## monoclinic As2Se3 (C2/m, no. 12), Ta_i defect
r²SCAN+rVV10 results
Q_Bader(Ta), q = -1: 1.64 e

## α-GeSe (Pnma), Ta on Ge's site
r²SCAN+rVV10 results
Q_Bader(Ta), q = +3: 1.81 e
Q_Bader(Ta), q = +1: 1.48 e
Q_Bader(Ta), q = 0: 1.32 e
Q_Bader(Ta), q = -1: 1.32 e
Q_Bader(Ta), q = -2: 1.26 e

## monoclinic Al3YN4 (Cm, no. 8), Ta_Al defect, an ordered alloy, on the 2a site with 4 N neighbours at a mean 1.95 Å
r²SCAN results
Q_Bader(Ta), q = +2: 2.49 e
Q_Bader(Ta), q = +1: 2.13 e
Q_Bader(Ta), q = 0: 1.76 e

## galena (PbS), Ta_i defect
r²SCAN+rVV10 results
Q_Bader(Ta), q = +5: 1.99 e